At the harmonic transition-state theory on optB88-vdW//rev-vdW-DF2 level, CCCH(O)O(ads) → HCOO(ads) + C2(ads) on Mo(321) (remark: the same calculation in rev-vdW-DF2 missed its lab check on barriers) shows a log₁₀ of the forward rate constant k_f (s⁻¹) at 200 °C of 9.6, a log₁₀ of the forward rate constant k_f (s⁻¹) at 300 °C of 10.3, a log₁₀ of the forward rate constant k_f (s⁻¹) at 400 °C of 10.8 and a log10 of the reverse rate constant in s⁻¹ at 300 °C, per site at unit coverages of 5.0.
At the harmonic transition-state theory on r2SCAN+rVV10//rev-vdW-DF2 level, Ru(C₂H₅)Cl₃(ads) → RuCl₃(ads) + C₂H₅(ads) on Ru(0001) (remark: the same calculation in rev-vdW-DF2 missed its lab check on barriers; further bonds break past the saddle) shows a log₁₀ of the forward rate constant k_f (s⁻¹) at 200 °C of 7.7, a log₁₀ of the forward rate constant k_f (s⁻¹) at 300 °C of 8.6, a log₁₀ of the forward rate constant k_f (s⁻¹) at 400 °C of 9.3 and a log10 of the reverse rate constant in s⁻¹ at 300 °C, per site at unit coverages of 10.2.